DFT results

HSE06 run on O₆PbSn₂Sr (I4̄2m, no. 121) finished: computed VBM–CBM gap = 2.92 eV